At the DFT (PBEsol) level, ordered Ta0.5Nb0.5P [P3m1, No. 156] shows an average Fermi velocity of 2.211 10⁵ m/s.